Calculated properties

a 5-atom Sn cluster on Si(111), with one H on each top Si atom, lowest form found, unreacted with the surface
functional: r2SCAN+rVV10
remark: this method missed its lab check; includes a change of depth between the clusters; rests on an intact structure that is metastable against reacting with the surface
fragmentation energy, N → 3 + 2 atoms, both fragments adsorbed: 3.50 eV